Relaxed structures from a DFT study of Ni on Ga's site at the perfect screw dislocation in GaP (F-43m)

They can include metastable forms and reference structures, such as a clean host or a free molecule. Learned potentials proposed many of the starting structures, and made any amorphous part.

The defect in the dipole's cell (Ga287NiP288, charge -1, net moment 2 μB), relaxed in r2SCAN:
576
Lattice="20.4179 -18.8984 1.9269 19.8643 18.8984 -1.9277 0 0 15.4207" pbc="T T T"
Ga 28.949 9.829 -0.935
P 13.31 8.989 -0.717
P 26.708 9.093 -0.727
Ga 13.306 6.631 -0.647
Ga 15.533 9.797 -0.573
Ga 24.451 13.033 -0.572
P 17.797 5.891 -0.483
P 24.487 5.94 -0.542
Ga 20.021 6.697 -0.467
P 20.009 9.058 -0.508
Ga 22.235 9.864 -0.546
P 15.53 12.157 -0.541
P 22.224 12.227 -0.487
Ga 17.75 12.964 -0.453
Ga 17.827 3.532 -0.342
P 17.728 15.32 -0.31
Ga 19.938 16.139 -0.282
Ga 39.138 0.384 0.028
P 19.867 18.493 -0.026
Ga 5.56 0.459 0.1
Ga 28.913 0.499 0.198
P 24.705 -3.514 0.371
Ga 13.576 -2.842 0.369
P 5.474 2.807 0.373
Ga 34.544 3.446 0.434
Ga 26.933 -2.699 0.455
P 32.375 2.52 0.6
Ga 7.699 3.558 0.609
Ga 11.349 -6.055 0.745
P 11.394 -3.735 0.663
P 7.701 5.929 0.711
P 29.226 -6.667 0.806
Ga 30.092 6.67 0.87
P 9.94 9.043 0.947
P 30.085 9.04 0.945
Ga 9.933 6.677 1.026
P 9.09 -6.705 1.074
Ga 31.443 -5.873 1.144
P 31.421 -3.48 1.223
Ga 27.848 3.66 1.24
P 27.833 5.995 1.166
Ga 12.179 9.797 1.161
Ga 25.593 9.88 1.24
P 12.238 2.681 1.295
P 14.439 5.86 1.324
P 25.591 12.249 1.31
Ga 16.665 6.661 1.422
Ga 23.37 6.724 1.393
P 16.657 9.023 1.371
P 23.361 9.088 1.366
Ga 18.881 9.827 1.42
Ga 14.399 12.961 1.364
P 4.553 -3.5 1.521
Ga 6.766 -2.664 1.454
Ga 33.654 -2.717 1.503
P 10.302 -0.552 1.504
P 25.637 2.795 1.518
Ga 14.454 3.498 1.469
P 21.144 5.919 1.468
P 18.87 12.187 1.469
Ga 21.09 12.995 1.465
P 18.951 2.743 1.621
Ga 21.168 3.557 1.604
P 21.058 15.353 1.618
P 33.502 -0.359 1.757
Ga 12.44 0.355 1.846
Ga 25.609 0.423 1.82
P 16.824 -0.433 1.948
P 23.42 -0.379 1.906
Ga 2.192 0.421 1.93
Ga 19.031 0.389 1.897
Ga 35.745 0.36 1.945
P 6.685 -0.324 2.007
P 19.22 -16.157 2.209
Ga 21.431 -15.339 2.221
P 21.337 -3.546 2.2
Ga 16.886 -2.79 2.189
Ga 23.553 -2.726 2.236
P 14.673 -3.605 2.316
P 35.733 2.713 2.304
Ga 4.358 3.586 2.312
P 21.414 -12.978 2.354
Ga 16.927 -12.258 2.401
Ga 23.635 -12.172 2.425
P 16.929 -9.89 2.449
Ga 19.153 -9.08 2.399
P 19.146 -6.717 2.35
Ga 14.682 -5.965 2.446
Ga 21.368 -5.905 2.353
P 14.705 -13.07 2.5
P 23.636 -9.809 2.452
P 25.866 -6.638 2.506
P 28.132 -3.48 2.516
Ga 10.196 -2.802 2.501
Ga 25.861 -8.999 2.579
P 8.825 2.886 2.623
Ga 31.262 3.474 2.587
Ga 12.458 -9.113 2.657
P 12.461 -6.755 2.67
Ga 28.108 -5.853 2.678
P 31.226 5.854 2.731
Ga 28.91 0.56 2.821
Ga 8.742 0.565 2.897
Ga 28.954 9.848 2.92
P 11.079 5.874 3.021
P 32.599 -6.744 3.067
Ga 7.965 -5.865 3.061
P 28.991 2.88 3.115
Ga 11.077 3.502 3.119
Ga 26.717 6.732 3.141
P 13.298 9.023 3.139
P 26.714 9.096 3.14
P 7.987 -3.487 3.221
Ga 30.35 -2.785 3.228
Ga 13.308 6.657 3.21
P 24.489 5.946 3.314
P 20.006 9.051 3.346
Ga 15.528 9.81 3.278
Ga 22.232 9.857 3.309
P 15.518 12.172 3.308
Ga 24.449 13.025 3.277
P 34.803 -3.575 3.41
Ga 24.511 3.584 3.432
P 17.79 5.88 3.372
Ga 20.015 6.69 3.386
P 22.223 12.219 3.367
Ga 17.743 12.97 3.402
Ga 3.405 -2.724 3.507
P 15.59 2.704 3.455
P 22.292 2.777 3.549
Ga 17.814 3.518 3.514
P 17.714 15.329 3.546
Ga 37.02 -2.781 3.556
Ga 19.927 16.144 3.578
P 26.844 -0.322 3.735
P 3.264 -0.378 3.838
P 20.153 -0.405 3.844
P 36.966 -0.427 3.803
Ga 15.631 0.358 3.817
Ga 22.347 0.421 3.813
P 19.847 18.499 3.845
P 13.383 -0.458 3.919
Ga 5.444 0.427 3.921
Ga 32.618 0.353 3.871
Ga 39.166 0.388 3.853
P 22.563 -16.123 4.125
P 18.01 -3.58 4.129
Ga 20.222 -2.76 4.1
Ga 18.083 -15.379 4.167
P 24.699 -3.497 4.223
Ga 13.525 -2.809 4.223
P 30.466 -0.545 4.229
P 5.486 2.798 4.229
P 18.067 -13.016 4.307
Ga 20.287 -12.206 4.29
P 20.282 -9.843 4.329
P 22.501 -6.672 4.304
Ga 18.03 -5.94 4.272
Ga 26.915 -2.659 4.286
Ga 34.592 3.491 4.288
P 24.759 -12.953 4.358
Ga 15.813 -9.111 4.393
Ga 22.508 -9.035 4.364
P 15.811 -6.749 4.358
Ga 24.728 -5.86 4.39
Ga 13.588 -12.273 4.466
Ga 26.983 -12.164 4.527
P 13.592 -9.912 4.536
P 26.985 -9.807 4.53
P 11.278 -3.51 4.499
P 32.379 2.678 4.458
Ga 7.688 3.674 4.505
Ga 11.3 -5.906 4.593
P 7.684 6.004 4.58
Ga 29.221 -9.055 4.749
P 29.231 -6.697 4.666
Ga 30.082 6.662 4.714
P 9.941 9.05 4.805
P 30.081 9.033 4.794
P 9.082 -6.679 4.935
Ga 9.937 6.688 4.881
Ga 31.493 -6.044 4.995
P 27.847 5.922 5.03
P 31.538 -3.728 5.07
Ga 27.857 3.546 5.12
Ga 12.179 9.796 5.051
Ga 25.582 9.885 5.093
P 12.225 2.633 5.179
P 14.433 5.843 5.176
Ga 23.364 6.721 5.248
P 16.653 9.021 5.22
P 23.357 9.083 5.222
P 25.576 12.245 5.169
Ga 14.405 12.935 5.242
Ga 6.784 -2.7 5.283
Ga 14.447 3.473 5.332
P 21.14 5.919 5.322
Ga 16.659 6.656 5.275
Ga 18.881 9.826 5.273
P 18.871 12.188 5.319
Ga 21.095 12.999 5.317
P 4.56 -3.514 5.37
Ga 33.721 -2.832 5.371
P 25.624 2.805 5.37
Ga 8.713 0.522 5.516
P 18.949 2.743 5.472
Ga 21.166 3.56 5.454
P 21.066 15.36 5.467
Ga 25.712 0.457 5.637
P 33.782 -0.481 5.703
P 16.82 -0.44 5.744
Ga 19.017 0.387 5.72
P 6.576 -0.373 5.796
P 23.49 -0.364 5.757
Ga 2.188 0.42 5.817
Ga 35.933 0.361 5.796
Ga 12.352 0.319 5.915
Ga 16.878 -2.794 6.029
P 19.226 -16.156 6.058
Ga 21.437 -15.343 6.072
P 14.666 -3.612 6.139
P 21.348 -3.538 6.062
Ga 23.564 -2.713 6.097
P 21.417 -12.981 6.207
P 19.152 -6.709 6.21
Ga 21.375 -5.899 6.211
P 35.757 2.704 6.15
Ga 4.356 3.585 6.153
Ga 16.939 -12.242 6.258
Ga 23.638 -12.174 6.28
P 16.935 -9.878 6.309
P 23.632 -9.814 6.306
Ga 19.159 -9.072 6.257
Ga 14.68 -5.973 6.286
P 28.09 -3.512 6.341
P 14.716 -13.041 6.363
Ga 25.861 -9.021 6.43
P 25.855 -6.659 6.356
P 8.819 2.762 6.414
Ga 12.454 -9.117 6.478
P 12.452 -6.755 6.466
Ga 28.087 -5.874 6.523
P 30.435 -0.567 6.534
Ga 31.192 3.495 6.5
Ga 10.195 -2.895 6.569
P 31.208 5.867 6.589
Ga 28.948 9.832 6.774
Ga 7.945 -5.878 6.929
Ga 30.342 -2.89 6.876
P 10.289 -0.569 6.91
Ga 11.038 3.501 6.949
P 11.065 5.867 6.872
P 32.595 -6.748 6.986
P 28.966 2.764 7.037
Ga 26.709 6.739 6.968
P 13.31 8.986 6.994
P 26.707 9.095 6.982
P 7.948 -3.514 7.108
Ga 13.306 6.629 7.064
Ga 15.534 9.793 7.138
Ga 24.451 13.032 7.138
P 17.797 5.891 7.227
P 24.486 5.941 7.167
Ga 20.021 6.697 7.243
P 20.008 9.058 7.202
Ga 22.235 9.864 7.164
P 15.529 12.152 7.173
P 22.224 12.226 7.224
P 34.808 -3.609 7.313
P 15.615 2.711 7.316
Ga 24.506 3.58 7.302
Ga 17.749 12.96 7.259
Ga 37.017 -2.792 7.429
Ga 3.417 -2.717 7.357
P 22.285 2.777 7.401
Ga 17.827 3.533 7.368
P 17.726 15.318 7.404
Ga 19.936 16.137 7.431
Ga 32.497 0.314 7.545
Ga 22.334 0.42 7.64
P 3.342 -0.367 7.702
P 20.124 -0.401 7.687
P 26.719 -0.374 7.652
P 36.96 -0.441 7.722
Ga 15.792 0.368 7.668
Ga 39.153 0.384 7.741
P 19.859 18.491 7.696
P 13.641 -0.485 7.756
Ga 5.559 0.458 7.813
Ga 28.86 0.522 7.931
P 22.558 -16.121 7.986
Ga 18.1 -15.373 8.021
P 17.993 -3.574 7.982
Ga 20.208 -2.756 7.951
Ga 20.293 -12.206 8.143
Ga 18.021 -5.936 8.127
P 24.703 -3.514 8.081
Ga 13.576 -2.842 8.079
P 5.473 2.805 8.085
Ga 34.586 3.463 8.129
P 18.073 -13.014 8.161
P 24.76 -12.952 8.217
P 20.285 -9.845 8.184
Ga 15.803 -9.105 8.25
Ga 22.508 -9.039 8.22
P 15.797 -6.74 8.214
P 22.5 -6.678 8.161
Ga 24.727 -5.873 8.246
Ga 26.93 -2.7 8.169
Ga 13.578 -12.257 8.325
P 32.365 2.628 8.281
Ga 7.698 3.556 8.321
Ga 26.98 -12.146 8.412
P 13.572 -9.886 8.391
P 26.985 -9.791 8.399
P 11.394 -3.735 8.374
P 7.7 5.927 8.422
P 29.222 -6.676 8.518
Ga 11.35 -6.054 8.455
Ga 29.227 -9.043 8.609
Ga 30.084 6.678 8.581
Ga 9.932 6.674 8.738
P 9.938 9.039 8.658
P 30.084 9.044 8.656
P 9.09 -6.703 8.784
Ga 31.442 -5.899 8.858
P 31.422 -3.511 8.943
Ga 27.84 3.668 8.948
P 27.829 6 8.876
Ga 12.178 9.789 8.874
P 12.238 2.681 9.006
P 14.439 5.86 9.036
Ga 25.593 9.879 8.951
P 25.591 12.248 9.02
Ga 16.665 6.661 9.133
Ga 23.37 6.724 9.104
P 16.656 9.022 9.083
P 23.362 9.087 9.076
Ga 18.881 9.827 9.131
Ga 14.4 12.944 9.087
P 4.553 -3.501 9.232
Ga 33.668 -2.804 9.231
Ga 6.766 -2.665 9.165
P 10.302 -0.552 9.215
P 25.632 2.795 9.226
Ga 14.454 3.497 9.18
P 21.144 5.919 9.178
P 18.869 12.186 9.181
Ga 21.09 12.995 9.176
P 18.951 2.743 9.331
Ga 21.169 3.557 9.315
P 21.056 15.352 9.33
P 33.523 -0.461 9.543
Ga 25.591 0.423 9.53
P 23.408 -0.38 9.616
Ga 2.187 0.419 9.646
Ga 12.441 0.355 9.556
Ga 19.031 0.389 9.608
Ga 35.763 0.351 9.649
P 16.825 -0.433 9.659
P 6.684 -0.325 9.719
P 19.223 -16.157 9.92
Ga 21.435 -15.339 9.933
P 21.335 -3.547 9.91
Ga 16.886 -2.79 9.9
Ga 23.55 -2.727 9.946
P 14.673 -3.604 10.027
P 35.724 2.701 10.013
Ga 4.356 3.584 10.024
P 21.414 -12.979 10.065
Ga 16.933 -12.254 10.11
Ga 23.635 -12.173 10.136
Ga 19.154 -9.08 10.11
P 19.145 -6.717 10.06
Ga 21.367 -5.906 10.063
P 14.708 -13.062 10.206
P 16.93 -9.888 10.159
P 23.634 -9.81 10.163
P 25.863 -6.641 10.217
Ga 14.683 -5.965 10.156
P 28.125 -3.487 10.223
Ga 10.196 -2.802 10.211
Ga 25.86 -9.002 10.29
P 8.824 2.886 10.334
Ga 31.228 3.483 10.347
Ga 12.459 -9.112 10.368
P 12.461 -6.754 10.381
Ga 28.103 -5.858 10.389
P 31.223 5.858 10.44
Ga 28.89 0.557 10.535
Ga 8.742 0.565 10.608
Ga 28.955 9.844 10.636
P 11.079 5.874 10.732
P 32.598 -6.755 10.784
Ga 7.965 -5.867 10.773
P 28.969 2.877 10.829
Ga 11.077 3.501 10.83
P 7.987 -3.488 10.932
Ga 30.341 -2.798 10.938
Ga 13.307 6.656 10.922
Ga 26.717 6.732 10.856
P 13.298 9.022 10.853
P 26.714 9.095 10.852
P 24.489 5.946 11.026
Ga 15.528 9.807 10.993
Ga 22.233 9.857 11.02
P 15.518 12.168 11.028
Ga 24.449 13.024 10.988
P 34.801 -3.599 11.147
Ga 24.512 3.584 11.145
P 17.791 5.88 11.083
Ga 20.016 6.69 11.097
P 20.007 9.051 11.057
P 22.223 12.218 11.077
Ga 17.741 12.971 11.115
Ga 3.404 -2.725 11.218
P 15.59 2.704 11.166
Ga 17.814 3.518 11.225
Ga 37.012 -2.788 11.271
P 22.293 2.777 11.26
P 17.71 15.329 11.261
Ga 19.923 16.143 11.289
P 26.829 -0.326 11.44
P 36.928 -0.437 11.535
Ga 15.632 0.357 11.528
Ga 22.347 0.421 11.528
P 13.384 -0.458 11.63
P 3.263 -0.379 11.551
P 20.152 -0.405 11.556
Ga 32.589 0.324 11.643
Ga 5.443 0.426 11.633
Ga 39.138 0.382 11.574
P 19.838 18.498 11.556
P 22.56 -16.124 11.839
P 18.009 -3.581 11.84
Ga 20.222 -2.761 11.811
Ga 18.08 -15.387 11.878
P 24.695 -3.499 11.932
Ga 13.525 -2.809 11.934
P 30.434 -0.567 11.91
P 5.485 2.798 11.941
P 18.062 -13.022 12.018
Ga 20.284 -12.21 12.001
P 20.28 -9.846 12.04
P 22.499 -6.674 12.015
Ga 18.03 -5.941 11.983
Ga 26.912 -2.664 11.997
Ga 34.585 3.479 12.01
P 24.757 -12.955 12.07
Ga 15.812 -9.113 12.104
Ga 22.505 -9.037 12.075
P 15.81 -6.751 12.069
Ga 24.726 -5.863 12.101
Ga 13.59 -12.277 12.18
Ga 26.981 -12.166 12.239
P 13.591 -9.915 12.246
P 26.983 -9.809 12.241
P 11.278 -3.51 12.21
P 32.375 2.66 12.173
Ga 7.688 3.674 12.216
Ga 11.3 -5.907 12.305
P 7.684 6.004 12.291
P 29.228 -6.699 12.376
Ga 30.087 6.649 12.441
Ga 29.219 -9.056 12.46
P 30.083 9.023 12.508
P 9.941 9.052 12.516
P 9.082 -6.681 12.647
Ga 9.937 6.69 12.592
Ga 31.488 -6.041 12.708
P 27.847 5.918 12.744
P 31.533 -3.73 12.78
Ga 27.857 3.544 12.849
Ga 12.178 9.802 12.763
Ga 25.582 9.885 12.805
P 12.225 2.633 12.89
P 14.433 5.843 12.887
P 16.655 9.019 12.933
P 23.357 9.083 12.933
P 25.576 12.244 12.879
Ga 6.785 -2.7 12.993
Ga 14.447 3.473 13.043
P 21.14 5.919 13.033
Ga 16.66 6.655 12.987
Ga 23.365 6.72 12.96
Ga 18.881 9.826 12.983
P 18.872 12.188 13.03
Ga 14.4 12.952 12.955
Ga 21.095 12.999 13.027
P 4.561 -3.515 13.08
Ga 33.705 -2.792 13.09
P 25.624 2.802 13.084
Ga 8.714 0.523 13.226
P 18.95 2.742 13.183
Ga 21.167 3.559 13.166
P 21.067 15.36 13.176
Ga 19.018 0.386 13.432
Ga 25.72 0.454 13.356
P 33.672 -0.469 13.53
P 6.577 -0.374 13.506
P 16.82 -0.44 13.455
P 23.496 -0.365 13.471
Ga 35.841 0.337 13.533
Ga 2.182 0.42 13.527
Ga 12.352 0.319 13.625
Ga 16.878 -2.795 13.74
P 19.214 -16.162 13.773
Ga 21.428 -15.348 13.784
P 14.666 -3.614 13.85
P 21.348 -3.539 13.773
Ga 23.565 -2.715 13.809
P 21.413 -12.985 13.918
P 19.151 -6.712 13.921
Ga 21.374 -5.9 13.922
P 35.736 2.692 13.876
Ga 4.354 3.585 13.863
Ga 16.935 -12.248 13.971
Ga 23.635 -12.177 13.991
P 16.933 -9.882 14.02
P 23.63 -9.816 14.017
Ga 19.157 -9.075 13.969
Ga 14.68 -5.974 13.997
P 28.087 -3.511 14.046
P 14.713 -13.05 14.075
Ga 25.859 -9.022 14.14
P 25.854 -6.66 14.066
P 8.82 2.763 14.124
Ga 12.454 -9.121 14.19
P 12.452 -6.758 14.176
Ga 28.086 -5.87 14.232
P 30.506 -0.544 14.198
Ga 10.195 -2.895 14.279
Ga 31.218 3.438 14.257
P 31.215 5.834 14.309
Ga 7.945 -5.878 14.64
Ga 30.335 -2.851 14.571
P 10.29 -0.57 14.62
P 11.066 5.869 14.582
P 32.593 -6.741 14.698
Ga 11.039 3.502 14.659
Ga 26.711 6.737 14.683
P 7.948 -3.514 14.819
P 28.971 2.754 14.755
P 34.796 -3.593 15.027
P 15.615 2.711 15.026
Ga 24.508 3.578 15.016
Ga 37.006 -2.785 15.141
Ga 3.418 -2.716 15.066
P 22.286 2.776 15.113
Ni 32.376 0.253 15.306
P 3.344 -0.367 15.407
P 20.127 -0.401 15.399
P 26.746 -0.374 15.366
P 36.946 -0.436 15.434
Ga 15.791 0.367 15.379
Ga 22.339 0.419 15.353
P 13.64 -0.485 15.466
P 22.555 -16.121 15.695
Ga 18.077 -15.384 15.737
P 17.994 -3.575 15.692
Ga 20.209 -2.757 15.662
Ga 18.02 -5.937 15.837
P 18.067 -13.021 15.873
P 24.76 -12.951 15.927
Ga 20.286 -12.211 15.854
P 20.283 -9.848 15.894
Ga 22.507 -9.04 15.93
P 15.797 -6.743 15.925
P 22.501 -6.679 15.872
Ga 13.574 -12.266 16.043
Ga 15.802 -9.108 15.961
Ga 24.727 -5.872 15.956
Ga 26.98 -12.144 16.122
P 13.571 -9.892 16.103
P 26.987 -9.788 16.109
Ga 29.229 -9.035 16.318
